BSe (space group R3m) was studied in optB88-vdW, where its mean atomic volume equals 16.6 Å³/atom.